{"compound": "tetragonal CoPt3Ni4", "space_group": "#123", "method": "PBEsol", "lowest zone-centre optic mode frequency (negative when imaginary) [cm⁻¹]": 62.19}
{"compound": "W2SiP", "space_group": "P4mm", "method": "HSE06", "mean density of states in a window of roughly ±0.2 eV centred on E_F [states/eV per atom]": 0.234, "mean carrier speed at the Fermi energy [10⁵ m/s]": 7.179, "G_H [GPa]": 192.7, "Hill Young's modulus E_H [GPa]": 464.6, "stiffness matrix element C11 [GPa]": 464.3, "stiffness matrix element C12 [GPa]": 179.6}
{"compound": "orthorhombic ZrTiGe2O8", "space_group": "#71", "system": "at 5 GPa", "method": "rev-vdW-DF2+U", "atomic volume [Å³/atom]": 10.6}
{"compound": "cubic Mg2LuAg", "space_group": "#216", "method": "optPBE-vdW", "mean density of states in a window of roughly ±0.2 eV centred on E_F [states/eV per atom]": 0.633, "mean carrier speed at the Fermi energy [10⁵ m/s]": 5.044, "G_H [GPa]": 20.89, "Hill Young's modulus E_H [GPa]": 55.37, "stiffness matrix element C11 [GPa]": 63.85, "stiffness matrix element C12 [GPa]": 47.48}